{"formula": "ordered PtS0.25Se0.75Te", "sg": "P3m1, no. 156", "xc": "PBE+D3(BJ)", "D(E) averaged from about 0.4 eV below to about 0.4 eV above EF [states/eV per atom]": 0.352}
{"formula": "Al4YN5", "sg": "Immm, no. 71", "xc": "LDA", "hole effective mass (harmonic mean over directions) [m_e]": 0.442}
{"formula": "RuMgN2", "sg": "R3m, no. 160", "case": "(11-20) slab, 9.8 Å thick film", "xc": "GGA-PBEsol", "remark": "doubtful: it includes the strain energy of another functional's geometry", "specific surface energy [J m⁻²]": 0.7}
{"formula": "Pt2SnSe6", "sg": "P-3m1, no. 164", "case": "Sb-for-Se substitution (site 1 of 3), 1 in every 24 substituted", "xc": "r²SCAN+D3(BJ)", "substitution energy [eV]": 0.3}
{"formula": "CoNiSi4", "sg": "C2/m", "xc": "optB88-vdW", "calculated bandgap [eV]": 0.0}
{"formula": "Bi5Pt4P3", "sg": "R3, no. 146", "xc": "PET-OMat-S (machine-learned potential)", "atomic volume [Å^3/atom]": 22}
{"formula": "zinc blende CdS", "xc": "r²SCAN", "hole effective mass (harmonic mean over directions) [m_e]": 0.348, "modulus of rigidity (Hill average) [GPa]": 16.95, "aggregate Young's modulus Y (VRH) [GPa]": 46.53, "C11 [GPa]": 72.89, "C12 [GPa]": 54.88, "C44 [GPa]": 25.84, "measured": "CdS (hexagonal, P63mc): shear modulus 15 GPa (polycrystal, 293 K), Young's modulus 42 GPa (polycrystal, 293 K); CdS (wurtzite, P63mc): hole mass 0.8 m_e"}
{"formula": "Ga4AlP2As3", "sg": "R3m", "case": "(11-20) surface, 7.9 Å film", "xc": "optB88-vdW", "CBM depth below vacuum [eV]": 4.2}
{"formula": "In2GaP3", "sg": "P3m1", "case": "Pb substituting for In (site 2 of 2), 1 in 8", "xc": "PW91", "remark": "doubtful: it includes the strain energy of another functional's geometry", "substitution energy [eV]": 1.4}
{"formula": "bcc K", "case": "(0 0 1) slab, 13.0 Å thick film", "xc": "LDA", "remark": "doubtful: the k-mesh, or the interpolation on it, may be too coarse", "D(E) averaged from about 0.2 eV below to about 0.2 eV above EF [states/eV per atom]": 0.800}
{"formula": "ordered In0.75Ga0.25Sb", "sg": "P-43m, no. 215", "xc": "MACE-MPA-0+D3(BJ) (machine-learned potential)", "atomic volume [Å^3/atom]": 33}
{"formula": "hcp Hf", "case": "(10-10) slab, 16.4 Å thick film", "xc": "rev-vdW-DF2", "calculated bandgap [eV]": 0.0, "measured": "bulk Hf (hcp, P63/mmc): band gap 0 eV (a metal, no gap)"}
{"formula": "MgZn3O4", "sg": "P3m1", "case": "N substituting for O (site 1 of 4), 1 in 16", "xc": "GGA-PBE", "remark": "doubtful: the moment doesn't fit the electron count, so bands are partly filled on this k-mesh", "net μ_spin per cell [μB]": 0.750, "maximum spin magnetic moment on a single atom [μB]": 0.289}
{"formula": "Sb2SSeTe", "sg": "P21/m, no. 11", "case": "(0 1 0) slab, 4.1 Å thick film", "xc": "GGA-PBE", "specific surface energy [J m⁻²]": 0.2}
{"formula": "Cu3Co2", "sg": "Immm, no. 71", "case": "(0 0 1) slab, 12.2 Å thick film", "xc": "GGA-PBEsol", "magnetic moment per atom [μ_B/atom]": 0.7}
{"formula": "AuGe2", "case": "(311) surface slab, about 8 Å thick, with aluminum in place of the outermost germanium", "xc": "GGA-PBEsol", "E_vac − EF [eV]": 4.4}
{"formula": "SnSi6C7", "sg": "R3m, no. 160", "xc": "r²SCAN", "remark": "doubtful: it includes the strain energy of another functional's geometry", "formation energy from the elements [eV per atom]": -0.1}
{"formula": "Li5NCl2", "sg": "R-3m", "case": "(11-20) surface, 7.2 Å film", "xc": "MACE-MPA-0 (machine-learned potential)", "specific surface energy [J m⁻²]": 0.5}
{"formula": "gray antimony (Sb)", "case": "(11-20) slab, 17.5 Å thick film", "xc": "PET-MAD-S 1.6 (machine-learned potential)", "specific surface energy [J m⁻²]": 0.6}
{"formula": "Ga3PAs2", "sg": "Imm2, no. 44", "case": "(0 1 0) slab, 6.0 Å thick film", "xc": "LDA", "remark": "doubtful: it includes the strain energy of another functional's geometry", "specific surface energy [J m⁻²]": 0.9}
{"formula": "Sn4S5Se3", "sg": "Cm", "case": "neutral S vacancy (site 2 of 3), 24-atom cell, from the pure elements", "xc": "GGA-PBEsol", "defect formation enthalpy ΔHf [eV]": 1.6}
{"formula": "NiCoAsSb", "sg": "P3m1, no. 156", "case": "(11-20) slab, 7.4 Å thick film", "xc": "GGA-PBE", "E_vac − EF [eV]": 4.7}
{"formula": "Zn4Mg2S3Se3", "sg": "P3m1, no. 156", "case": "Cu-for-Zn substitution (site 2 of 4), 1 in every 12 substituted", "xc": "r²SCAN", "a [Å]": 3.944, "lattice constant c [Å]": 19.64, "mean distance between the dopant and its 4 nearest neighbours [Å]": 2.362, "change in average atomic volume [%]": -0.603}
{"formula": "Fe2NiSe3", "sg": "P21/m", "case": "sheet, 1 layer", "xc": "rev-vdW-DF2", "mean nearest-neighbor separation [Å]": 2.288, "height difference Δz between the highest and lowest atoms [Å]": 3.151, "a [Å]": 3.602, "cell parameter along the b axis [Å]": 10.95}